compound & symmetry & case & theory & theoretical Eg^dir [eV] \\
\hline
NaAgS & Pnma, #62 & at 4 GPa & LAK & 1.001 \\
GeSi2N4 & Pm & +3% uniaxial strain along [010] & HSE06@PBE & 5.071 \\